## K2BeH4 (Pnma)
r2SCAN results
enthalpy of formation: -0.38 eV per atom